crystal & symmetry & case & theory & result \\
\hline
W$_{5}$Mo$_{4}$ & I4/mmm & -3% biaxial strain parallel to (100) & EAM (force field) & lowest optical phonon at the zone centre (negative if imaginary) 112.0 cm⁻¹ \\
Rh$_{2}$NiAl & P4/mmm & - & GGA-PBEsol & lowest optical phonon at the zone centre (negative if imaginary) 110.6 cm⁻¹ \\
Cs$_{2}$NaSbSe$_{4}$ & I-42m & - & GGA-PBEsol & lowest optical phonon at the zone centre (negative if imaginary) 35.29 cm⁻¹; mean electronic relative permittivity 4.934; long-wavelength refractive index (mean over directions) 2.221; birefringence (extraordinary less ordinary index) 0.005 \\
AgHg$_{2}$InS$_{4}$ & I-42m & ε_[001] = +3%, uniaxial & GGA-PBEsol & lowest optical phonon at the zone centre (negative if imaginary) 30.69 cm⁻¹ \\
MgCu$_{2}$SiTe$_{3}$Se & Cm & - & HSE06 & lowest optical phonon at the zone centre (negative if imaginary) 52.46 cm⁻¹ \\
InAl$_{3}$BAs$_{5}$ & R3m & - & GFN1-xTB (tight binding) & lowest optical phonon at the zone centre (negative if imaginary) -27.45 cm⁻¹ \\
RbCdAsF6 & P312 & - & GGA-PBEsol & lowest optical phonon at the zone centre (negative if imaginary) -46.05 cm⁻¹; mean electronic relative permittivity 2.365; long-wavelength refractive index (mean over directions) 1.538; birefringence (extraordinary less ordinary index) -0.131 \\
Ca$_{3}$Zn$_{2}$Ga & P4/mmm & -1% biaxial strain parallel to (100) & HSE06 & lowest optical phonon at the zone centre (negative if imaginary) 81.40 cm⁻¹ \\